Calculated properties

When CoNi15 (space group P4/mmm) is calculated with r2SCAN, the cobalt site moment is 1.98 μ_B.
When tetragonal TlRa₂BiO₆ (space group I4/m) is calculated with r2SCAN, the per-atom electron population of the occupied Tl(6s) states is 0.8, the barycentre of the filled part of the Tl 6s band referenced to the valence band edge E_v is -5.41 eV, the per-atom electron population of the occupied Tl(6p) states is 0.8, the barycentre of the filled part of the Tl 6p band referenced to the valence band edge E_v is -3.18 eV, the per-atom electron population of the occupied Bi(6s) states is 1.0 and the barycentre of the filled part of the Bi 6s band referenced to the valence band edge E_v is -8.49 eV.